First-principles data

aqueous-phase [Pt(C₃H₄N₂)₂(H₂O)₂]2+, square planar, singlet, ligand bound by 2 ring N, protonated at ring N ×2; ligand, in any protonation state: pyrazole by ωB97M-V/SMD//B3LYP-D4 with no outer waters -> Pt–ligand Wiberg bond order (ring N donor) 0.51, Pt–O(H2O) WBI 0.30